Computed values

| crystal | symmetry | method | result |
|---|---|---|---|
| TlSe2Cl6 | C2/c | r²SCAN+rVV10 | dNN(Se–Cl) 2.22 angstrom; dNN(Tl–Cl) 3.07 angstrom |
| SrB3O4(OH)3 | P21/c | r2SCAN | dNN(H–O) 0.97 angstrom; dNN(B–O) 1.36 angstrom; dNN(Sr–O) 2.48 angstrom |
| YRuSn2 | Cmcm | r2SCAN | dNN(Ru–Sn) 2.72 angstrom; dNN(Y–Ru) 3.02 angstrom |
| PtPd3La4 | Pmm2, no. 25 | r2SCAN | dNN(La–Pt) 3.02 angstrom; minimum Pd–Pd interatomic distance 3.02 angstrom; dNN(Pd–Pt) 3.06 angstrom; dNN(La–Pd) 3.07 angstrom |
| PuPtPb2O6 | C2/m, no. 12 | r²SCAN+U | dNN(Pu–O) 1.88 angstrom; dNN(Pt–O) 1.98 angstrom; dNN(Pb–O) 2.40 angstrom |
| Zn4Au3Cu | R-3m, no. 166 | r2SCAN | dNN(Au–Zn) 2.59 angstrom; dNN(Cu–Zn) 2.65 angstrom |
| Zn3AuY3 | Imm2, no. 44 | r2SCAN | dNN(Au–Zn) 2.57 angstrom; minimum Zn–Zn interatomic distance 2.57 angstrom; dNN(Y–Zn) 3.00 angstrom; dNN(Y–Au) 3.03 angstrom |
| AgLi2GeF8 | Cmmm, no. 65 | r2SCAN | dNN(Ge–F) 1.79 angstrom; dNN(Li–F) 2.01 angstrom; dNN(Ag–F) 2.02 angstrom |
| RhCuZn2 | P4/mmm | r2SCAN | dNN(Cu–Zn) 2.60 angstrom; dNN(Rh–Zn) 2.60 angstrom |
| Cu2Nd2Ba4O9 | P-4n2, no. 118 | r²SCAN+U | dNN(Cu–O) 1.94 angstrom; dNN(Nd–O) 2.30 angstrom; dNN(Ba–O) 2.62 angstrom |
| Mn3LiF7 | Cmcm, no. 63 | r²SCAN+U | dNN(Li–F) 1.98 angstrom; dNN(Mn–F) 2.14 angstrom |
| La4Se7S | P1 | r²SCAN+rVV10 | minimum Se–Se interatomic distance 2.47 angstrom; dNN(La–S) 2.95 angstrom; dNN(La–Se) 3.00 angstrom |
| Nb12ZnSn3 | Pmmm | r2SCAN | minimum Nb–Nb interatomic distance 2.52 angstrom; dNN(Nb–Zn) 2.88 angstrom; dNN(Nb–Sn) 2.93 angstrom |
| C6H15SSb | P31c, no. 159 | r²SCAN+rVV10 | dNN(C–H) 1.09 angstrom; dNN(C–Sb) 2.14 angstrom; dNN(Sb–S) 2.28 angstrom |
| V5Mo4Rh | P4/mmm | r2SCAN | dNN(V–Mo) 2.60 angstrom; dNN(V–Rh) 2.66 angstrom |
| bismuth pyrotitanate (Bi2Ti2O7) | Ima2, no. 46 | r2SCAN | dNN(Ti–O) 1.81 angstrom; dNN(Bi–O) 2.11 angstrom |
| ZrAg3Te4 | P-43m, no. 215 | r²SCAN+rVV10 | dNN(Ag–Te) 2.76 angstrom; dNN(Zr–Te) 2.81 angstrom |
| WMo3Te4Se4 | P3m1 | r²SCAN+rVV10 | dNN(Mo–Se) 2.55 angstrom; dNN(W–Se) 2.56 angstrom; dNN(Mo–Te) 2.70 angstrom |
| SrAg6Al2 | P4/mmm | r2SCAN | dNN(Ag–Al) 2.63 angstrom; minimum Ag–Ag interatomic distance 2.85 angstrom; dNN(Sr–Ag) 3.48 angstrom |
| Pt5Ni4 | I4/mmm, no. 139 | r2SCAN | dNN(Ni–Pt) 2.63 angstrom; minimum Pt–Pt interatomic distance 2.63 angstrom |
| Pd2NbTe3 | P2_1/m, no. 11 | r²SCAN+rVV10 | dNN(Pd–Te) 2.64 angstrom; dNN(Nb–Te) 2.73 angstrom |
| In4Mg15Ca | P4/mmm, no. 123 | r2SCAN | dNN(Mg–In) 3.10 angstrom; minimum Mg–Mg interatomic distance 3.12 angstrom; dNN(Ca–Mg) 3.22 angstrom |
| C2H3ClOS | Pnma, no. 62 | r²SCAN+rVV10 | dNN(C–H) 1.09 angstrom; dNN(C–O) 1.19 angstrom; dNN(C–S) 1.73 angstrom; dNN(C–Cl) 1.80 angstrom |
| Pt4PmNa | F-43m, no. 216 | r2SCAN | minimum Pt–Pt interatomic distance 2.68 angstrom; dNN(Na–Pt) 3.16 angstrom; dNN(Pm–Pt) 3.16 angstrom |
| SnRhMg3 | Cmcm, no. 63 | r2SCAN | dNN(Rh–Sn) 2.62 angstrom; dNN(Mg–Rh) 2.71 angstrom |
| Au6LaBa2 | P6/mmm, no. 191 | r2SCAN | minimum Au–Au interatomic distance 2.76 angstrom; dNN(La–Au) 3.40 angstrom; dNN(Ba–Au) 3.43 angstrom |
| AlZnPt2Sr | I-4m2, no. 119 | r2SCAN | dNN(Pt–Al) 2.54 angstrom; dNN(Pt–Zn) 2.54 angstrom; dNN(Sr–Pt) 3.27 angstrom |
| C6H3CsN2O6 | P-1, no. 2 | r²SCAN+rVV10 | dNN(O–H) 0.99 angstrom; dNN(C–H) 1.08 angstrom; dNN(O–N) 1.24 angstrom; dNN(C–O) 1.25 angstrom; minimum C–C interatomic distance 1.37 angstrom; dNN(Cs–O) 2.94 angstrom |
| Pb2CuAs2O8 | C2/m, no. 12 | r2SCAN | dNN(As–O) 1.68 angstrom; dNN(Cu–O) 1.92 angstrom; dNN(Pb–O) 2.40 angstrom |
| ZnPdYLa | Amm2, no. 38 | r2SCAN | dNN(Pd–Zn) 2.78 angstrom; dNN(Y–Zn) 2.99 angstrom; dNN(La–Pd) 3.04 angstrom |
| PdLaO3 | R-3c, no. 167 | r2SCAN | dNN(Pd–O) 2.07 angstrom; dNN(La–O) 2.39 angstrom |
| La6Ag3N2 | I4/mmm | r2SCAN | dNN(La–N) 2.28 angstrom; dNN(La–Ag) 3.16 angstrom |